r²SCAN, for the best-conducting or the mean polarisation predicts that SrPdIn [Pnma] has a first plasmon energy E_p (best-conducting or mean polarisation) of 11.10 eV.
r²SCAN, for the best-conducting or the mean polarisation predicts that γ-AgMgSb has a first plasmon energy E_p (best-conducting or mean polarisation) of 0.55 eV.